Simulation summary

Crystal; Case; Theory; Remark; Shortest edge of the pseudocubic cell [Å]; Middle edge of the pseudocubic cell [Å]; Longest edge of the pseudocubic cell [Å]
Pca2₁ HfO2:N (3.12% anion-site substitution, 1.56% of O sites vacant for charge compensation); in its most stable orientation for a coherent match to the (111) plane of the polar polymorph under -2% biaxial strain, Hf32O61N2 supercell; r²SCAN+rVV10; not checked against measurements; 4.996; 5.023; 5.191